orthorhombic MoO$_3$(110) surface in #33, top layer 2 O, then Mo$_2$O$_3$, from the bulk band edges / DFT-r2SCAN / E$_{vac}$ − E$_{CBM}$: 5.9 eV [measured: MoO3 (Pnma): electron affinity = 6.4 eV]
triclinic In$_2$S$_3$Si(100) surface in #2, top layer In, then S, from the bulk band edges / r2SCAN+rVV10 / E$_{vac}$ − E$_{CBM}$: 3.4 eV
tetragonal AsGa$_4$Sb$_3$(110) surface in #121, top layer Ga$_2$SbAs, then Ga, from the bulk band edges / r2SCAN+rVV10 / E$_{vac}$ − E$_{CBM}$: 4.2 eV
α-FeP4 in P21/c, (131) surface, ending in 7 P over 5 P, from the bulk band edges / DFT-HSE06 / E$_{vac}$ − E$_{CBM}$: 3.8 eV
triclinic C$_{28}$H$_{28}$Br$_2$Cd$_2$N$_4$O$_{10}$(101) surface in #2, top layer O, then H, from the bulk band edges / DFT-HSE06 / E$_{vac}$ − E$_{CBM}$: 2.8 eV
monoclinic O$_4$TaY(11$\bar{1}$) surface in #14, top layer O, then O and O, from the bulk band edges / DFT-HSE06 / E$_{vac}$ − E$_{CBM}$: 3.5 eV
SmCrS3 in Pnma, (001) surface, ending in S over Sm, from the bulk band edges / DFT-r2SCAN (remark: 4f levels left out) / E$_{vac}$ − E$_{CBM}$: 4.5 eV
triclinic H$_7$K$_2$O$_9$P$_3$(101) surface in #2, top layer HO (out of HO$_3$), then a half layer of H, PO, H, 2 O, a half layer of H, 2 O (out of HO$_3$) and K, from the bulk band edges / DFT-HSE06 / E$_{vac}$ − E$_{CBM}$: 0.1 eV